DFT results

Task: estimate the transition-state theory on r2SCAN+rVV10 result for the reaction C3H9Si* + NH3 → C3H11NSi + H* at a full inhibitor layer of (dimethylamino)trimethylsilane (bound by SiMe3(NMe2) + H* → SiC3H9* + C2H7N; 0.7 per nm²) on methylated amorphous SiO2 as a model for SiOCH, with 2.8 Si–CH3 nm⁻² and 1.4 OH nm⁻² (surface cell area 1.45 nm², p = 10 Pa) (remark: this method missed its lab check on layers' densities and losses; one patch of a glass that a learned potential made; the slab may have a lower form).
Answer: Arrhenius activation energy of the reaction from the adsorbed state (250 °C) 1.40 eV, log10 of the prefactor of the reaction from the adsorbed state in s⁻¹ (250 °C) 9.8, log10 of the rate constant of the reaction from the adsorbed state in s⁻¹ (250 °C) -3.6, log10 of the reverse rate constant in s⁻¹ (250 °C) 2.9, Arrhenius activation energy of desorption of the gaseous product (250 °C) 0.76 eV and log10 of the prefactor of desorption of the gaseous product in s⁻¹ (250 °C) 17.9

Q: What does transition-state theory on r2SCAN+rVV10 give for the reaction Hf(NMe2)4 → Hf(NMe2)3* + NMe2* (Hf(NMe2)4 = tetrakis(dimethylamido)hafnium) at a full inhibitor layer of butyl(dimethylamino)dimethylsilane (bound by SiMe2(nBu)(NMe2) → SiC8H20N* + ½ H2; 2.0 per nm²), less one molecule per cell, on bare W(110) surface (surface cell area 1.48 nm², p = 10 Pa) (remark: not checked against measurements; from a constrained structure, not a true saddle; the top may be a constrained point on the way into the layer; with estimated vibrations)?
A: The Arrhenius activation energy of the reaction from the adsorbed state (250 °C) is 0.20 eV, the log10 of the prefactor of the reaction from the adsorbed state in s⁻¹ (250 °C) is 8.9, the log10 of the rate constant of the reaction from the adsorbed state in s⁻¹ (250 °C) is 7.0, the log10 of the reverse rate constant in s⁻¹ (250 °C) is 1.9 and the log10 of the forward rate per site in s⁻¹, ignoring the reverse reaction (250 °C) is -0.8.